Simulation summary

1. ZnW2O6 in Cc: HSE06 calculated bandgap 0.51 eV